Simulation summary

[r2SCAN] tetragonal Ti₃Si (space group P4₂/n, tetragonal), 600 K: 100 × F_cubic/F_harmonic at classical thermal displacements = 20, percentage contribution of four-phonon processes to the scattering of heat-carrying phonons = 7, off-diagonal contribution to lattice thermal conductivity in percent = 10
[r2SCAN] monoclinic GaNbO₄ (space group C2/m, monoclinic), 300 K: 100 × F_cubic/F_harmonic at classical thermal displacements = 13, percentage contribution of four-phonon processes to the scattering of heat-carrying phonons = 5, off-diagonal contribution to lattice thermal conductivity in percent = 6
[r2SCAN] trigonal K₃ScSb₂O₆ (space group P-3m1, trigonal), 300 K: 100 × F_cubic/F_harmonic at classical thermal displacements = 20, percentage contribution of four-phonon processes to the scattering of heat-carrying phonons = 14, off-diagonal contribution to lattice thermal conductivity in percent = 10
[r2SCAN] B19 MoRh, 300 K: 100 × F_cubic/F_harmonic at classical thermal displacements = 13, percentage contribution of four-phonon processes to the scattering of heat-carrying phonons = 17, off-diagonal contribution to lattice thermal conductivity in percent = 0.00
[r2SCAN] rhombohedral Y₂ScInS₆ (space group R3, rhombohedral), 600 K: 100 × F_cubic/F_harmonic at classical thermal displacements = 27, percentage contribution of four-phonon processes to the scattering of heat-carrying phonons = 11, off-diagonal contribution to lattice thermal conductivity in percent = 24
[r2SCAN] tetragonal Li₂SrGeS₄ (space group I-42m, tetragonal), 600 K: 100 × F_cubic/F_harmonic at classical thermal displacements = 25, percentage contribution of four-phonon processes to the scattering of heat-carrying phonons = 14, off-diagonal contribution to lattice thermal conductivity in percent = 14
[r2SCAN+U] AgCr3O8 (space group C2/m), at 600 K: 100 × F_cubic/F_harmonic at classical thermal displacements = 21, percentage contribution of four-phonon processes to the scattering of heat-carrying phonons = 28, off-diagonal contribution to lattice thermal conductivity in percent = 33
[r2SCAN+rVV10] orthorhombic AgSbS₂ (space group Pnma, orthorhombic), 300 K: 100 × F_cubic/F_harmonic at classical thermal displacements = 22, percentage contribution of four-phonon processes to the scattering of heat-carrying phonons = 21, off-diagonal contribution to lattice thermal conductivity in percent = 27
[r2SCAN] orthorhombic CuInS₂ (space group Pna2₁, orthorhombic), 300 K: 100 × F_cubic/F_harmonic at classical thermal displacements = 22, percentage contribution of four-phonon processes to the scattering of heat-carrying phonons = 21, off-diagonal contribution to lattice thermal conductivity in percent = 2
[r2SCAN] monoclinic Fe₆Ga₅ (space group C2/m, monoclinic), 300 K: 100 × F_cubic/F_harmonic at classical thermal displacements = 17, percentage contribution of four-phonon processes to the scattering of heat-carrying phonons = 7, off-diagonal contribution to lattice thermal conductivity in percent = 22
[r2SCAN] triclinic Ba₃SrSb₂O₉ (space group P-1, triclinic), 300 K: 100 × F_cubic/F_harmonic at classical thermal displacements = 16, percentage contribution of four-phonon processes to the scattering of heat-carrying phonons = 19, off-diagonal contribution to lattice thermal conductivity in percent = 52
[r2SCAN+U] γs-Li₂FeSiO₄, 600 K: 100 × F_cubic/F_harmonic at classical thermal displacements = 24, percentage contribution of four-phonon processes to the scattering of heat-carrying phonons = 11, off-diagonal contribution to lattice thermal conductivity in percent = 18
[r2SCAN] rhombohedral Sr₃WO₆ (space group R-3, rhombohedral), 600 K: 100 × F_cubic/F_harmonic at classical thermal displacements = 23, percentage contribution of four-phonon processes to the scattering of heat-carrying phonons = 7, off-diagonal contribution to lattice thermal conductivity in percent = 17
[r2SCAN] InRuO4 (space group P2/c), at 300 K: 100 × F_cubic/F_harmonic at classical thermal displacements = 15, percentage contribution of four-phonon processes to the scattering of heat-carrying phonons = 4, off-diagonal contribution to lattice thermal conductivity in percent = 2
[r2SCAN+rVV10] cubic Cs₃SbS₃ (space group P2₁3, cubic), 300 K: 100 × F_cubic/F_harmonic at classical thermal displacements = 25, percentage contribution of four-phonon processes to the scattering of heat-carrying phonons = 19, off-diagonal contribution to lattice thermal conductivity in percent = 51
[r2SCAN+rVV10] monoclinic Sr₆SeS₅ (space group C2/m, monoclinic), 300 K: 100 × F_cubic/F_harmonic at classical thermal displacements = 18, percentage contribution of four-phonon processes to the scattering of heat-carrying phonons = 7
[r2SCAN+rVV10] rhombohedral RbTmS₂ (space group R-3m, rhombohedral), 300 K: 100 × F_cubic/F_harmonic at classical thermal displacements = 20, percentage contribution of four-phonon processes to the scattering of heat-carrying phonons = 12, off-diagonal contribution to lattice thermal conductivity in percent = 1
[r2SCAN+rVV10] MnGaSe3 (space group Cmc21), at 300 K: 100 × F_cubic/F_harmonic at classical thermal displacements = 20, percentage contribution of four-phonon processes to the scattering of heat-carrying phonons = 7, off-diagonal contribution to lattice thermal conductivity in percent = 2
[r2SCAN+U] rhombohedral Mg₂FeNbO₆ (space group R3, rhombohedral), 300 K: 100 × F_cubic/F_harmonic at classical thermal displacements = 15, percentage contribution of four-phonon processes to the scattering of heat-carrying phonons = 4, off-diagonal contribution to lattice thermal conductivity in percent = 5
[r2SCAN] Ca2MgNpN4 (space group I4/mmm), at 300 K: 100 × F_cubic/F_harmonic at classical thermal displacements = 12, percentage contribution of four-phonon processes to the scattering of heat-carrying phonons = 8, off-diagonal contribution to lattice thermal conductivity in percent = 4
[r2SCAN] orthorhombic BiIn₂TaO₈ (space group Cmmm, orthorhombic), 600 K: 100 × F_cubic/F_harmonic at classical thermal displacements = 21, percentage contribution of four-phonon processes to the scattering of heat-carrying phonons = 19, off-diagonal contribution to lattice thermal conductivity in percent = 11
[r2SCAN+U] rhombohedral BiNi₂FeO₆ (space group R3, rhombohedral), 300 K: 100 × F_cubic/F_harmonic at classical thermal displacements = 16, percentage contribution of four-phonon processes to the scattering of heat-carrying phonons = 3, off-diagonal contribution to lattice thermal conductivity in percent = 2
[r2SCAN] CaZrO3 (space group R3c), at 300 K: 100 × F_cubic/F_harmonic at classical thermal displacements = 15, percentage contribution of four-phonon processes to the scattering of heat-carrying phonons = 4, off-diagonal contribution to lattice thermal conductivity in percent = 5
[r2SCAN+rVV10] tetragonal Ba₄HfAs₄ (space group P4₂/nmc, tetragonal), 300 K: 100 × F_cubic/F_harmonic at classical thermal displacements = 19, percentage contribution of four-phonon processes to the scattering of heat-carrying phonons = 7, off-diagonal contribution to lattice thermal conductivity in percent = 11
[r2SCAN] MgCr2Se4 (space group Fd-3m), at 600 K: 100 × F_cubic/F_harmonic at classical thermal displacements = 24, percentage contribution of four-phonon processes to the scattering of heat-carrying phonons = 10, off-diagonal contribution to lattice thermal conductivity in percent = 4
[r2SCAN] Tm2OS2 (space group P21/c), at 300 K: 100 × F_cubic/F_harmonic at classical thermal displacements = 15, percentage contribution of four-phonon processes to the scattering of heat-carrying phonons = 5, off-diagonal contribution to lattice thermal conductivity in percent = 6
[r2SCAN] monoclinic Ca₂Pd₃O₈ (space group C2/m, monoclinic), 300 K: 100 × F_cubic/F_harmonic at classical thermal displacements = 14, percentage contribution of four-phonon processes to the scattering of heat-carrying phonons = 3, off-diagonal contribution to lattice thermal conductivity in percent = 1
[r2SCAN] KBaB5O9 (space group P21/c), at 600 K: 100 × F_cubic/F_harmonic at classical thermal displacements = 18, percentage contribution of four-phonon processes to the scattering of heat-carrying phonons = 28, off-diagonal contribution to lattice thermal conductivity in percent = 52
[r2SCAN+U] triclinic MnVO₃ (space group P-1, triclinic), 600 K: 100 × F_cubic/F_harmonic at classical thermal displacements = 23, percentage contribution of four-phonon processes to the scattering of heat-carrying phonons = 12, off-diagonal contribution to lattice thermal conductivity in percent = 17
[r2SCAN] orthorhombic CdBeS₂ (space group Pna2₁, orthorhombic), 300 K: 100 × F_cubic/F_harmonic at classical thermal displacements = 19, percentage contribution of four-phonon processes to the scattering of heat-carrying phonons = 8, off-diagonal contribution to lattice thermal conductivity in percent = 2
[r2SCAN] tetragonal Sr₃ZnON₂ (space group P4/mmm, tetragonal), 300 K: 100 × F_cubic/F_harmonic at classical thermal displacements = 19, percentage contribution of four-phonon processes to the scattering of heat-carrying phonons = 11, off-diagonal contribution to lattice thermal conductivity in percent = 4
[r2SCAN+rVV10] SiAs4Se8 (space group F-43m), at 300 K: 100 × F_cubic/F_harmonic at classical thermal displacements = 18, percentage contribution of four-phonon processes to the scattering of heat-carrying phonons = 11, off-diagonal contribution to lattice thermal conductivity in percent = 23